First-principles data

crystal	symmetry	method	ρ [g cm⁻³]	nearest-neighbor distance averaged over all atoms [Å]	unit cell dimension a [Å]	unit-cell parameter b [Å]	c-axis length [Å]	β (conventional cell) [°]
CdBr3	C2	DFT (PBEsol)	4.053	2.577	12.24	6.216	9.144	123.9